Computed values

transition-state theory on r2SCAN+rVV10 gives the etch step (*O)3Si(OH) + HF(g) → (*O)3SiF + H2O(g) (HF replacing OH, with a neighbouring group of the surface as the proton's relay) on α-quartz SiO2(10-10) with 7.6 vicinal silanols per nm² (simulation cell of 1.31 nm²) (remark: this method missed its lab check on barriers; a higher saddle may lie on the way) a log10(r/s⁻¹) for barrier crossing per vacant site from the gas at 1 Torr and 250 °C of -6.7, a log10(r/s⁻¹) for barrier crossing per vacant site from the gas at 1 Torr and 600 °C of -3.1, a log10 of the rate constant in s⁻¹ for reaction from the adsorbed state at 25 °C of -14.0, a log10 of the rate constant in s⁻¹ for reaction from the adsorbed state at 250 °C of -2.7 and a log10 of the rate constant in s⁻¹ for reaction from the adsorbed state at 600 °C of 3.3. transition-state theory on HSE06-D3(BJ)//r2SCAN+rVV10 gives the etch step (*Ge)(*GeH)2GeH + HBr(g) → (*Ge)(*GeH)2GeBr + H2(g) (HBr replacing H) on H-terminated Ge(110) (one H per surface Ge atom) (simulation cell of 1.36 nm²) (remark: r2SCAN+rVV10 missed its lab check on barriers) a log10(r/s⁻¹) for barrier crossing per vacant site from the gas at 1 Torr and 25 °C of -13.6, a log10(r/s⁻¹) for barrier crossing per vacant site from the gas at 1 Torr and 250 °C of -6.3, a log10(r/s⁻¹) for barrier crossing per vacant site from the gas at 1 Torr and 600 °C of -2.3, a log10 of the rate constant in s⁻¹ for reaction from the adsorbed state at 25 °C of -7.4 and a log10 of the rate constant in s⁻¹ for reaction from the adsorbed state at 250 °C of 1.2. transition-state theory on RPBE//r2SCAN+rVV10 gives the ligand transfer F* + BCl3 → Cl* + BFCl2, which hands Cl to a top Al atom (originally bonded to 2 O and 2 F) on am-Al2O3 with 7.2 F per nm² of surface (surface area of 1.11 nm² per cell) (remark: r2SCAN+rVV10 missed its lab check on barriers; a barrierless path may exist; a lower path may exist; one patch of a glass that a learned potential made; the surface is metastable, as it has a lower form) a log10(rate/s⁻¹) per free site, from the gas at 1 Torr and 150 °C of -5.1, a log10(rate/s⁻¹) per free site, from the gas at 1 Torr and 250 °C of -3.8 and a log10(rate/s⁻¹) per free site, from the gas at 1 Torr and 350 °C of -3.0. transition-state theory on HSE06-D3(BJ)//r2SCAN+rVV10 with a CCSD(T) cluster correction predicts that the etch step (*Si)(*SiH)2SiH + HBr(g) → (*Si)(*SiH)2SiBr + H2(g) (HBr replacing H) on H-terminated Si(110) (one H per surface Si atom) (simulation cell of 1.25 nm²) (remark: r2SCAN+rVV10 missed its lab check on barriers) has a log10(r/s⁻¹) for barrier crossing per vacant site from the gas at 1 Torr and 25 °C of -19.9, a log10(r/s⁻¹) for barrier crossing per vacant site from the gas at 1 Torr and 250 °C of -9.9, a log10(r/s⁻¹) for barrier crossing per vacant site from the gas at 1 Torr and 600 °C of -4.5 and a log10 of the rate constant in s⁻¹ for reaction from the adsorbed state at 25 °C of -12.3. transition-state theory on HSE06-D3(BJ)//r2SCAN+rVV10 predicts that the etch step *PH + HI(g) → I (on 1 P) + *PH-H (HI splitting its H-I bond) on InP(100)-(2×2), ending in P dimers with one H each (surface area of 1.39 nm² per cell) (remark: not checked against measurements; a lower path may exist) has a log10(rate/s⁻¹) per free site, from the gas at 1 Torr and 25 °C of -8.8, a log10(rate/s⁻¹) per free site, from the gas at 1 Torr and 250 °C of -3.9, a log10(rate/s⁻¹) per free site, from the gas at 1 Torr and 600 °C of -1.2, a log10 of the rate constant (s⁻¹) from the adsorbed state at 25 °C of -5.7, a log10 of the rate constant (s⁻¹) from the adsorbed state at 250 °C of 2.3 and a log10 of the rate constant (s⁻¹) from the adsorbed state at 600 °C of 6.5. transition-state theory on r2SCAN+rVV10 gives the reaction SnH4(g) + H* → SnH3* + H2(g) (exchange with a surface group; the two bonds swap partners) at a surface Ge atom next to Ge on Si(001)-(2×1)-H surface (A = 2.36 nm² per surface cell) (remark: not checked against measurements) a log10(rate/s⁻¹) per free site from the gas at 1 Torr, 400 °C of -9.3, a log10(rate/s⁻¹) per free site from the gas at 1 Torr, 600 °C of -6.4, a log10(rate/s⁻¹) per free site from the gas at 1 Torr, 800 °C of -4.5, a log10(rate/s⁻¹) per free site from the gas at 1 Torr, 1000 °C of -3.2 and a log10 of the rate constant in s⁻¹ from the adsorbed state at 400 °C of -1.1. transition-state theory on rev-vdW-DF2//r2SCAN+rVV10 gives the reaction In(CH3)3(g) + H* → In(CH3)2* + CH4(g) (exchange with a surface group; the molecule's C atom bonds to the surface group's H atom, and the rest of the molecule stays on the surface) at a surface P atom on H-covered GaP(001)-2×2 (one H per dimer, 1.18 nm² cell) (remark: not checked against measurements) a log10(rate/s⁻¹) per free site from the gas at 1 Torr, 400 °C of 0.2, a log10(rate/s⁻¹) per free site from the gas at 1 Torr, 550 °C of 0.2, a log10(rate/s⁻¹) per free site from the gas at 1 Torr, 700 °C of 0.2, a log10 of the rate constant in s⁻¹ from the adsorbed state at 400 °C of 7.0, a log10 of the rate constant in s⁻¹ from the adsorbed state at 550 °C of 8.0 and a log10 of the rate constant in s⁻¹ from the adsorbed state at 700 °C of 8.7. transition-state theory on r2SCAN+rVV10 gives the etch step *Al + *OH + HF(g) → *Al-F + H2O(g) (HF turning OH into H2O) on AlN(0001) with a mixed termination of 75% Al–OH and 25% Al–H2O (surface area of 1.00 nm² per cell) (remark: not checked against measurements; the polar slab has an unscreened field; the surface is metastable, as it has a lower form) a log10(rate/s⁻¹) per free site, from the gas at 1 Torr and 250 °C of 4.1 and a log10(rate/s⁻¹) per free site, from the gas at 1 Torr and 600 °C of 3.0. transition-state theory on HSE06-D3(BJ)//r2SCAN+rVV10 gives the reaction O-Hf(NEtMe)3* + H2O → O-Hf(NEtMe)2(OH)* + HNEtMe (co-reactant's ligand exchange; following O-H* + Hf(NEtMe)4 → O-Hf(NEtMe)3* + HNEtMe; the grafted Hf is bonded to one O and one OH of the surface) on amorphous Ta2O5 with an areal OH density of 4.7 groups/nm² (A = 1.27 nm² per surface cell) (remark: r2SCAN+rVV10 missed its lab check on barriers; a barrierless path may exist; a higher saddle may lie on the way; one patch of a glass that a learned potential made) a log10(rate/s⁻¹) per free site from the gas at 1 Torr, 100 °C of 2.0, a log10(rate/s⁻¹) per free site from the gas at 1 Torr, 200 °C of 1.9, a log10(rate/s⁻¹) per free site from the gas at 1 Torr, 300 °C of 1.8, a log10(rate/s⁻¹) per free site from the gas at 1 Torr, 400 °C of 1.8, a log10 of the rate constant in s⁻¹ from the adsorbed state at 100 °C of 2.3 and a log10 of the rate constant in s⁻¹ from the adsorbed state at 200 °C of 4.4. transition-state theory on RPBE//r2SCAN+rVV10 gives the reaction SiH4(g) → SiH3* + H* (dissociative adsorption) at the two atoms of one dimer (bare Si and bare Si) on clean Si(001)-(2×1) with a single substitutional As in the top layer, at the nearest equivalent site not directly bonded to the reaction site (A = 2.36 nm² per surface cell) (remark: r2SCAN+rVV10 missed its lab check on barriers) a log10(rate/s⁻¹) per free site from the gas at 1 Torr, 400 °C of 0.0, a log10(rate/s⁻¹) per free site from the gas at 1 Torr, 600 °C of 0.7, a log10(rate/s⁻¹) per free site from the gas at 1 Torr, 800 °C of 1.2 and a log10(rate/s⁻¹) per free site from the gas at 1 Torr, 1000 °C of 1.5. transition-state theory on rev-vdW-DF2//r2SCAN+rVV10 predicts that the ligand transfer F* + Si(CH3)4 → CH3* + SiF(CH3)3, which hands CH3 to a top Zr atom (originally bonded to 5 F and 3 O) on F-terminated m-ZrO2(-111) (18.0 F nm⁻²) (surface area of 1.33 nm² per cell) (remark: r2SCAN+rVV10 missed its lab check on barriers; a higher saddle may lie on the way; a lower path may exist; other bonds change too; the products lie above the transition state; the starting site has a lower form; the surface is metastable, as it has a lower form) has a log10(rate/s⁻¹) per free site, from the gas at 1 Torr and 150 °C of -16.0, a log10(rate/s⁻¹) per free site, from the gas at 1 Torr and 250 °C of -12.9, a log10(rate/s⁻¹) per free site, from the gas at 1 Torr and 350 °C of -10.7, a log10 of the rate constant (s⁻¹) from the adsorbed state at 150 °C of -8.7, a log10 of the rate constant (s⁻¹) from the adsorbed state at 250 °C of -5.0 and a log10 of the rate constant (s⁻¹) from the adsorbed state at 350 °C of -2.5. transition-state theory on r2SCAN+rVV10 predicts that the reaction SiH4(g) + Cl* → H* + SiH3Cl(g) (exchange with a surface group; the two bonds swap partners) at a surface Sn atom next to Ge on Ge(001)-(2×1)-Cl surface (A = 2.56 nm² per surface cell) (remark: not checked against measurements) has a log10(rate/s⁻¹) per free site from the gas at 1 Torr, 300 °C of -7.0, a log10(rate/s⁻¹) per free site from the gas at 1 Torr, 400 °C of -5.6 and a log10(rate/s⁻¹) per free site from the gas at 1 Torr, 500 °C of -4.5. transition-state theory on HSE06-D3(BJ)//r2SCAN+rVV10 gives the reaction SiHCl(g) + H* → SiH2Cl* (insertion in a surface bond) at a surface Si atom at a step's edge on H-covered 4H-SiC(000-1) with bilayer steps (2.62 nm² cell) (remark: not checked against measurements) a log10(rate/s⁻¹) per free site from the gas at 1 Torr, 1100 °C of 3.8, a log10(rate/s⁻¹) per free site from the gas at 1 Torr, 1350 °C of 3.6, a log10(rate/s⁻¹) per free site from the gas at 1 Torr, 1600 °C of 3.4, a log10 of the rate constant in s⁻¹ from the adsorbed state at 1100 °C of 10.6, a log10 of the rate constant in s⁻¹ from the adsorbed state at 1350 °C of 10.9 and a log10 of the rate constant in s⁻¹ from the adsorbed state at 1600 °C of 11.1. transition-state theory on rev-vdW-DF2//r2SCAN+rVV10 predicts that the reaction Si2H6(g) → Si2H5* + H* (dissociative adsorption) at the two atoms of one dimer (bare Si and bare Si) on clean Si0.75Ge0.25(001) surface with (2×1) periodicity (A = 2.41 nm² per surface cell) (remark: r2SCAN+rVV10 missed its lab check on barriers; one random arrangement of the alloy) has a log10(rate/s⁻¹) per free site from the gas at 1 Torr, 400 °C of 3.0, a log10(rate/s⁻¹) per free site from the gas at 1 Torr, 600 °C of 2.6, a log10(rate/s⁻¹) per free site from the gas at 1 Torr, 800 °C of 2.4, a log10(rate/s⁻¹) per free site from the gas at 1 Torr, 1000 °C of 2.3, a log10 of the rate constant in s⁻¹ from the adsorbed state at 400 °C of 9.7 and a log10 of the rate constant in s⁻¹ from the adsorbed state at 600 °C of 10.1.